DFT results

## wurtzite AlN (space group P63mc), O_N-Y_Al associate, charge -1, atom: Al with 1 O at 1.76 Å and 3 N at 1.86 to 1.91 Å, 1.8 Å from the defect
PBEsol ΔSCF on r2SCAN geometries results
remark: such values missed their lab check, which had only other elements
binding-energy shift of the Al 2p photoemission peak from its position in the defect-free material: -0.28 eV

## Al0.25Ga0.75N(0001)–Al2O3 interface structure, Al atom (bonded to 1 O at 1.77 Å, 1 F at 1.79 Å and 2 N at 1.86 to 1.89 Å; bonded to the added F; 0.6 Å into the Al0.25Ga0.75N from the interface at the Ga face (0001) of Al0.25Ga0.75N) at an N vacancy with added F (charge 0; 0.6 Å into the Al0.25Ga0.75N from the interface at the Ga face (0001) of Al0.25Ga0.75N) in a stack
PBEsol ΔSCF on HSE06 geometries results
remark: atoms' shifts narrowly missed their lab check; one small model of the interface; the glass has partly ordered; the frozen core made Al's shifts 12% off in test molecules
EB(Al 2p, with defect) − EB(Al 2p, same atom without defect): 0.68 eV
contribution of initial-state effects to the aluminum 2p XPS shift compared with the same atom without the defect: 0.58 eV
final-state relaxation contribution to the Al 2p BE shift vs. the same atom with no defect: 0.10 eV

## fully strained Al0.25Ga0.75N on (0001) GaN, Al atom (bonded to 4 N at 1.84 to 2.21 Å; 2.7 Å from the defect's centre; 0.8 Å into the Al0.25Ga0.75N from the interface at the Ga face (0001) of GaN) at an N vacancy (charge +3; 3.5 Å into the Al0.25Ga0.75N from the interface at the Ga face (0001) of GaN) in a stack
PBEsol ΔSCF on HSE06 geometries results
remark: atoms' shifts narrowly missed their lab check; one small model of the interface; the alloy is an ordered stand-in; the frozen core made Al's shifts 12% off in test molecules
Al 2p BE shift (reference: mean line position inside defect-free Al0.25Ga0.75N): 1.46 eV
initial-state part of ΔEB(Al 2p) w.r.t. the mean EB of interior sites in Al0.25Ga0.75N with the defect absent: 1.50 eV
total Al 2p BE shift minus its initial-state part (ref. mean line inside defect-free Al0.25Ga0.75N): -0.04 eV

## rhombohedral LaAlO3 (space group R-3c), Mg on Al's site next to a vacancy of O, charge -1, atom: Al with 5 O at 1.91 Å, 1.9 Å from the defect
HSE06 ΔSCF on r2SCAN geometries results
remark: such values missed their lab check, which had only other elements
binding-energy shift of the Al 2p photoemission peak from its position in the defect-free material: -0.66 eV

## ZrO2 on Al2O3 (both amorphous), Al atom (bonded to 5 O at 1.81 to 2.05 Å; 1.8 Å from the defect's centre; 1.7 Å into the amorphous Al2O3 from the interface) at an O vacancy (charge +1; spin moment 1 μB; 0.1 Å into the amorphous Al2O3 from the interface) in a stack
r2SCAN ΔSCF on HSE06 geometries results
remark: atoms' shifts narrowly missed their lab check; one small model of the interface; the mean of any spin-split line; atoms move off their sites; the defect has rebonded away from its first site; the frozen core made Al's shifts 12% off in test molecules
EB(Al 2p, with defect) − EB(Al 2p, same atom without defect): 0.39 eV

## Al2O3 on (001) silicon, Al atom (bonded to 3 O at 1.79 to 1.81 Å and 1 Al at 2.46 Å; 1.6 Å from the defect's centre; 6.9 Å into the amorphous Al2O3 from the other interface) at an O vacancy (charge 0; 6.7 Å into the amorphous Al2O3 from the interface) in a stack
HSE06 ΔSCF results
remark: atoms' shifts narrowly missed their lab check; one small model of the interface; includes a wider rearrangement of the stack; the frozen core made Al's shifts 12% off in test molecules
Al 2p chemical shift from the average binding energy in the bulk-like region of the amorphous Al2O3 in the absence of the defect: -1.29 eV

## monoclinic HfO2 (space group P21/c), Al_Hf-W_Hf associate, charge +1, atom: Al with 6 O at 1.85 to 2.16 Å, part of the defect
PBEsol ΔSCF on r2SCAN geometries results
remark: such values missed their lab check, which had only other elements
Al 2p XPS chemical shift vs. Al on the Hf site (q = -1): 0.28 eV

## GaN(0001)–Al2O3 interface structure, Al atom (bonded to 1 H at 1.61 Å and 4 O at 1.83 to 1.99 Å; bonded to the added H; 4.7 Å into the amorphous Al2O3 from the interface at the Ga face (0001) of GaN) at interstitial H (charge -1; 4.2 Å into the amorphous Al2O3 from the interface at the Ga face (0001) of GaN) in a stack
HSE06 ΔSCF results
remark: atoms' shifts narrowly missed their lab check; one small model of the interface; the glass has partly ordered; the frozen core made Al's shifts 12% off in test molecules
Al 2p chemical shift from the average binding energy in the bulk-like region of the amorphous Al2O3 in the absence of the defect: -1.05 eV

## zinc-blende AlAs (space group F-43m), Sc on Al's site, charge 0, atom: Al with 4 As at 2.45 to 2.46 Å, 4.1 Å from the defect
PBEsol ΔSCF on r2SCAN geometries results
remark: such values missed their lab check, which had only other elements; one k-point can split like atoms by about 0.3 eV
binding-energy shift of the Al 2p photoemission peak from its position in the defect-free material: 0.01 eV